First-principles data

Crystal; System; Functional; Remark; TS energy vs. gas-phase reactant [eV]
loss of one H atom from adsorbed H2O to the Mo(321) surface, leaving OH* and H*, at a chlorine precoverage of 7.2 atoms per nm²; surface cell area 1.11 nm²; RPBE//rev-vdW-DF2; any barrier to entering the layer is left out; 0.32
reaction Ir(MeCp)(cod)* → Ir(cyclo[CCH2CH2CHCHCH2CH2CH])(MeCp)* + H* on Ir(211) precovered with 7.7 NH per nm²; 1.82 nm² cell, cod: 1,5-cyclooctadiene; rev-vdW-DF2; "this method missed its lab check on clean surfaces' barriers; any barrier to entering the layer is left out; DFT didn't follow the whole path"; -0.13